Simulation summary

crystal	symmetry	system	functional	remark	result
amorphous Ga-Zn-O with Ga:Zn = 2:1	-	O atom (bonded to 1 Ga and 2 Zn; 2.84 Å from the defect) at an O vacancy (charge +2; the missing O was bonded to 2 Ga and 1 Zn; nearest metals Zn at 2.2 Å, Ga at 2.9 Å, Ga at 3.4 Å, Ga at 3.4 Å and Zn at 3.4 Å)	LAK on r2SCAN geometries	such values missed their lab check; a learned potential made the glass; includes a lasting rearrangement of the glass	¹⁷O C_Q 4.07 MHz
low-cristobalite SiO₂(101) (single-silanol coverage: 4.9 nm⁻²)	-	band of the Si-O stretch of OH bonded to Si (mixed with the bend of OH bonded to Si; one mode per cell) at the reacting site after the step O-Hf(OMe)3* → O-HfH(OMe)2* + H2C=O (earlier: Hf(OMe)4 monomer binds at O-H and loses OMe as MeOH), A_cell = 1.6 nm²	PBEsol	not checked against measurements; another conformer than in r2SCAN+rVV10; the product may have lower forms	IR intensity per cell with the field normal to the surface 7.9 km/mol
Ti (titanium)	P6₃/mmc, hexagonal	suspended 0.58 nm diameter [0001]-oriented nanowire, 7 atoms per unit cell, T = 300 K, transport along the wire axis	PBEsol on rescaled r2SCAN geometries	not checked against measurements; partly reconstructed from the ideal cut; a lower magnetic state may have been missed	ballistic conductance 1.84 G₀; conductance per unit cross-section in the ballistic limit 0.557 ×10¹⁵ S/m²; Sharvin conductance per unit area relative to the bulk value 0.754; conductivity relative to bulk at the same constant relaxation time 0.466; relative contribution of the majority spin channel to the total ballistic conductance 53 %
reaction Ni(Me-amd)* → Ni* + Me-amd* on Al-terminated Ni2Al3(10-11)	-	Me-amd: N,N'-dimethylacetamidinate	RPBE//rev-vdW-DF2	this method puts whole depositions too far uphill	energy change of the surface reaction, each species adsorbed on its own -0.39 eV
bare Ru(0001)	-	ordered monolayer of the phosphonic acid C12H27O3P (R-PO(OH)2 → RPO3H* + ½ H2, R = dodecyl), 4.54 molecules per nm², 2 per cell	rev-vdW-DF2	not checked against measurements	average reaction energy per adsorbate (uncoated surface and gas as reference, negative = favourable) -3.02 eV; area-normalized reaction energy with respect to the uncoated substrate and the vapor (negative values favorable) -13.7 eV/nm²; bare-substrate work function 5.34 eV
amorphous In-Zn-O with In:Zn = 1:2	-	Zn atom (with a share of the trapped electrons; neighbours O at 1.92 and 1.99 Å; nearest metal Zn at 2.43 Å; 4.69 Å from the defect) at interstitial H (charge -1; as a hydroxyl; nearest metals Zn at 2.5 Å, Zn at 2.5 Å, In at 2.7 Å, In at 2.9 Å and Zn at 3.0 Å)	HSE06 on r2SCAN geometries	such values missed their lab check; a learned potential made the glass; it may ionize in a larger cell; metals trap two of the electrons, and in HSE06 such forms are almost never as stable as charge +1; includes a lasting rearrangement of the glass	⁶⁷Zn quadrupolar coupling constant C_Q 42.4 MHz; EFG tensor asymmetry 0.74
a single In adatom on W(110), with half a layer of O in threefold hollows (2×1)	-	unreacted with the surface	PBEsol	the same calculation in r2SCAN+rVV10 missed its lab check	energy required to remove the adatom from the surface to vacuum as a free atom 2.74 eV
bare (11-20) face of AlN	-	reaction GaCl3(g) → GaCl2* + Cl* (dissociative adsorption; GaCl2 goes to the Al atom and Cl to the N atom) at two bonded surface atoms (bare Al and bare N), lateral cell size 1.07 nm²	r2SCAN+rVV10	other bonds change too	ZPE(product) − ZPE(separated reactants) 0.00 eV
alpha-gallium mononitride	-	tin atom occupying a gallium lattice site adjacent to a vacancy on the nitrogen sublattice, charge +1, spin 1/2, about C1 symmetry, nucleus: Ga with 3 N at 1.90 to 1.93 Å, 3.24 Å from the atom with the most spin	HSE06	-	⁶⁹Ga quadrupolar coupling constant C_Q 58.8 MHz; asymmetry parameter of the electric-field-gradient (EFG) tensor 0.23; site spin magnetisation (Voronoi-cell integration) 0.139 electrons; integrated s spin density inside the atomic PAW sphere 0.021 electrons; PAW-sphere p spin population of the atom 0.043 electrons; integrated d spin density inside the atomic PAW sphere 0.006 electrons
hafnon (hafnium(IV) silicate)	-	aluminum atom occupying a silicon lattice site adjacent to a phosphorus atom occupying a silicon lattice site, most stable geometry for each charge state	HSEsol	the supercell may bias an open shell's anisotropy; not checked against measurements	lowest principal value of the elastic dipole tensor for q = +1, E_F = E_VBM (positive = expansive) 1.5 eV; P_2 (principal elastic dipole components ordered P_1 ≤ P_2 ≤ P_3, positive = expansive), q = +1, E_F = E_VBM 5.8 eV; largest elastic dipole eigenvalue at charge +1, Fermi energy at the valence-band maximum (positive if the lattice expands) 8.1 eV
Al7BN8	Cm	Be on Al's site, an ordered alloy, on the 4b site with 4 N neighbours at a mean 1.90 Å	HSE06	not checked against measurements	highest stable charge q 2 e; lowest value of q among the stable charge states -1 e
the aqueous equilibrium [Sn(C2H6O7P2)(H2O)3] ⇌ [Sn(C2H6O7P2)(OH)(H2O)]⁻ + H2O + H⁺	-	ligand, in any protonation state: 1-hydroxyethane-1,1-diphosphonate	ωB97M-V/SMD//B3LYP-D4 with no outer waters and a literature proton hydration energy	this method missed its lab check; the method's mean absolute error on like measurements is 4.1 log units	dissociation constant (pKa, 25 °C) -0.6; Δ_rG° at 25 °C -3.2 kJ/mol
h-boron nitride	P6₃/mmc, hexagonal	boron-on-nitrogen antisite defect adjacent to a magnesium atom occupying a boron lattice site, defect charge -1, lattice constants taken from experiment	r2SCAN	such values missed their lab check, which had only other elements	initial-state B 1s core-level binding energy shift relative to the pristine crystal for an atom 3.1 Å from the defect center (higher value of 2 inequivalent site types at that distance) -1.31 eV; B 1s E_B(defective) − E_B(pristine) in the initial-state picture for an atom 3.5 Å from the defect centre 0.13 eV
second transition state (TS2) in the mechanism by which HF cleaves the Zn–S bond of Zn(OH)(H₂O)₂-SH (a cluster representing ZnS) in water	-	3 further explicit waters, etchant at 1 mol/L, a path on which the metal first binds the new group; at this point: Zn-S breaks	B3LYP-D4/C-PCM	-	r(Zn–S_leaving) 3.200 Å; modulus of the imaginary frequency ω_i 72 1/cm
F interstitial in 2:2:1 (In:Ga:Zn) amorphous In-Ga-Zn oxide	-	site where it relaxes to a fluoride ion in the -1 charge state, d(F–Zn) = 2.00 Å, d(F–In) = 2.20, 2.47 Å, E_F = E_C, μ_F = ½E(F₂)	HSE06 (relaxed in HSE06)	a learned potential made the glass; not checked against measurements; one site in one model; includes a lasting rearrangement of the glass	formation energy of the defect in the -1 charge state -3.18 eV
ZnInGaO₄ (IGZO)	R3m, rhombohedral	manganese atom occupying a gallium lattice site, charge-neutral defect with 4 unpaired electrons, ordered configuration, averaged over crystal directions	HSE06 (partly with r2SCAN force constants) + T-matrix and Boltzmann transport	the same calculation in r2SCAN missed its lab check; leaves out scattering by the defect's spin or reorientation; the real, disordered material conducts heat much less well	lattice thermal conductivity at 300 K for a defect concentration of 1 × 10¹⁷ cm⁻³ 24.6 W/m·K; lattice thermal conductivity (LTC) with 1 × 10^18 defects/cm^3 at T = 300 K 24.6 W/m·K; lattice thermal conductivity at 300 K for a defect concentration of 1 × 10¹⁹ cm⁻³ 24.6 W/m·K; lattice contribution to the thermal conductivity at 300 K with 1 × 10²⁰ defects per cm³ 24.0 W/m·K; phononic thermal conductivity at 300 K with 1 × 10²¹ defects per cubic centimetre 20.7 W/m·K
hexagonal lanthanum sesquioxide	-	antimony atom occupying a lanthanum lattice site, net magnetization 0 μB (q = +2), 1 μB (q = +1), metastable geometry for q = +1	HISS	one charge is never the lowest (negative U); such values missed their lab check	reorganization energy in charge state +2, from the optimized geometry of charge state +1 2.78 eV; reorganization energy in charge state +1, from the optimized geometry of charge state +2 1.73 eV
S substituting for Al at the Σ3 (112)[1-10] symmetric tilt grain boundary in L12 Al3Sc	-	1.22 solute atoms per nm²	LAK + Landauer transport	the same calculation in r2SCAN missed its lab check on pure metals' clean boundaries; may not be converged	Δγ_GB (specific resistance change from the clean GB) 0.030 fΩ m²; Sharvin-corrected specific resistance 1.81 fΩ m²; mean electron reflection probability 50.3 %; G/A (Landauer) 0.2786 ×10¹⁵ S/m²
Cu (copper)	Fm-3m, cubic	(100) cleavage through a layer of substitutional Pd on Cu sites, Γ_Pd = 3.92 nm⁻² (1 per 4 primitive 2D cells), cell charge q = 0, cleaved between atomic planes spaced by 1.79 Å	PBEsol on rescaled r2SCAN geometries	not checked against measurements	change in work of separation per Pd solute atom vs. the undoped crystal, without surface relaxation 0.00 eV; maximum traction under rigid separation (estimated at the r2SCAN peak-traction opening) 25.4 GPa; peak traction change Δσ_max/σ_max,0 relative to the pure crystal (estimated at the r²SCAN peak opening) 2.0 %
In-Ga-Zn oxide (amorphous, 1:4:1 metal atomic ratio)	-	O atom (bonded to 2 In and 1 Ga; 3.14 Å from the defect) at interstitial H (charge -1; as a hydroxyl; nearest metals Ga at 2.4 Å, Zn at 2.4 Å, Ga at 2.5 Å, Ga at 2.5 Å and In at 2.8 Å)	HSE06 on r2SCAN geometries	such values missed their lab check; a learned potential made the glass; metals trap two of the electrons, and in HSE06 such forms are almost never as stable as charge +1	¹⁷O C_Q 5.27 MHz
N/Mo(110) at a coverage of 7.2 atoms/nm²	-	recoil ejection of MoN from the surface, whole MoN group kicked away from the surface along its normal, ligands shared with neighbours included, 10 Mo-Mo, 1 Mo-N and 2 N-Mo surface bonds, Mo 1.01 Å below the topmost atom, 0.84 nm² slab cell at 0 K	PBEsol on r2SCAN geometries	the same calculation in r2SCAN missed its lab check on differences between elements' cohesive energies	unrelaxed binding energy of MoN (cost of removal as a neutral unit, all atoms fixed) 12.94 eV
clean Ge(100)-p(2×2) with buckled dimers	-	reaction H2O → OH* + H* (dissociative adsorption), lateral cell area of 1.28 nm²	r2SCAN+rVV10	-	new H-Ge bond length in the product 1.53 Å; new O-Ge bond length in the product 1.81 Å
second transition state in the aqueous oxidation of the Ga-P bond of Ga(OH)2(H2O)-PH2 (a cluster model of GaP) by H2O2 with H3O⁺	-	3 further explicit waters, etchant at 1 mol/L, its parts already together, multistep oxidation; at this point: Ga-O forms and 2 H transfers	ωB97M-V/SMD//B3LYP-D4	-	bond order (Wiberg) of the Ga–P linkage to the departing fragment 0.50; net atomic charge of the gallium centre from intrinsic atomic orbitals 1.21 e; leaving-phosphorus IAO charge 0.26 e; Wiberg bond index of the forming Ga–O bond 0.37
protonolysis reaction TaClF₄(g) + HCl(g) → TaCl₂F₃(g) + HF(g)	-	-	PBE0-D3(BJ)//ωB97X-D3(BJ)	the same calculation in ωB97M-V missed its lab check on transition metals' reaction enthalpies	ΔH of reaction at 298 K 26.1 kJ/mol